First-principles data

crystal  symmetry  case  method  remark  formation energy E_f [eV]
MnFe5Pd2  Pmmm  neutral Fe vacancy (next to 10 Fe and 4 Pd), 32-atom cell, from the pure elements  MACE-MPA-0 (machine-learned potential)  -  1.3
Pb7STe6  #12  neutral S interstitial, vs. pure elements, 42 atoms/cell  r2SCAN+SOC  doubtful: it includes the strain energy of another functional's geometry  0.9
CGe5Si5Sn  #25  neutral Sn-site vacancy, vs. pure elements, 48 atoms/cell  PET-MAD-S 1.6 (machine-learned potential)  -  0.3
Zr2S3  P-31c  neutral Zr interstitial, 40-atom cell, Zr-rich  DFT (PBEsol)  -  -1.3
Co2NiTe4  #141  neutral Ni-site vacancy, vs. pure elements, 28 atoms/cell  optB86b-vdW  doubtful: it includes the strain energy of another functional's geometry  0.4
As2Cd2KRb  #99  neutral Rb on the K site, vs. pure elements, 24 atoms/cell  DFT (PBEsol)  -  0.0
As5Ga2In6Sb3  #8  neutral Sb-site vacancy (site 1 of 3), vs. pure elements, 32 atoms/cell  r2SCAN meta-GGA  -  2.3
BeCdHgS3  #156  neutral S on the Hg site, vs. pure elements, 24 atoms/cell  HSE06 hybrid DFT  doubtful: it includes the strain energy of another functional's geometry  3.0
PS3Zn  -  neutral S-site vacancy (site 2 of 3) in a sheet, vs. pure elements, 30 atoms/cell  mBEEF  doubtful: it includes the strain energy of another functional's geometry  1.5
Hf2Pt2S3Se5  -  neutral Se vacancy (site 3 of 3) in a sheet, 36-atom cell, from the pure elements  SevenNet-l3i5 (machine-learned potential)  -  0.8
AlGaSe3  -  neutral Ga-site vacancy in a sheet, vs. pure elements, 30 atoms/cell  GAM  doubtful: it includes the strain energy of another functional's geometry  1.8
ordered W0.75Mo0.25N  #31  neutral B in an interstitial position, vs. pure elements, 32 atoms/cell  HSE06 hybrid DFT  doubtful: it includes the strain energy of another functional's geometry  1.4
Pt3S4SeTe  -  neutral Te on the Se site in a sheet, vs. pure elements, 36 atoms/cell  DFT (PBEsol)  -  0.3
YScSb2  P-3m1  neutral Sb interstitial, 36-atom cell, from the pure elements  DFT-LDA  doubtful: it includes the strain energy of another functional's geometry  1.5
O8Sr3Ta2  #166  neutral O-site vacancy (2-fold site), vs. pure elements, 52 atoms/cell  SevenNet-0 (machine-learned potential)  -  6.0
As4In7PSb2  #160  neutral As-site vacancy (site 3 of 4), vs. pure elements, 42 atoms/cell  r2SCAN meta-GGA  doubtful  2.5
Cu2FeSiSe4  Fmm2  neutral Si vacancy, 32-atom cell, from the pure elements  r2SCAN meta-GGA  -  2.3
Pb3SnS2Se2  Pmm2  neutral S vacancy (site 1 of 2), 32-atom cell, from the pure elements  SCAN  doubtful: it includes the strain energy of another functional's geometry  2.1
Hf5In3  #193  neutral Hf-site vacancy (8-fold site), In-rich limit, 32-atom supercell  DFT (PBEsol)  -  1.9
Sn2GeSi9  Pmm2  neutral Ge vacancy, 48-atom cell, from the pure elements  DFT-LDA  doubtful: it includes the strain energy of another functional's geometry  1.6
Al3Ga4P7  #44  neutral P-site vacancy (site 1 of 4), vs. pure elements, 28 atoms/cell  HSE06 hybrid DFT  doubtful: it includes the strain energy of another functional's geometry  4.3
Mg3ZnAl3Ge2  P31m  neutral Mg interstitial, 27-atom cell, from the pure elements  PET-OMat-S (machine-learned potential)  -  2.4
Hf2SnSb3  P-4m2  neutral Sb vacancy (8-fold site), 24-atom cell, from the pure elements  DFT (PBEsol)  -  0.7
ordered Si0.5Sn0.5  #10  neutral Si-site vacancy (site 3 of 3), Sn-rich limit, 24-atom supercell  N12  doubtful: it includes the strain energy of another functional's geometry  0.4